PBEsol ΔSCF on r²SCAN+rVV10 geometries gives a surface Al atom (bonded to H and 3 O; 0.6 Å above the adsorbate-free surface's top heavy atom; one of 2 alike) beside reacted SiH2 (split into Si (on O) and 2 × H (on Al)) on bare (0001) surface of α-Al2O3 (surface concentration Γ = 0.73 nm⁻²) (remark: its lab check passed, but had no case like this; its calibration, in a metal, may not carry over; other products may be lower) a core-level Al 2p3/2 binding energy (from the vacuum level of the adsorbate-free surface, calibrated to one measured line) of 77.73 eV.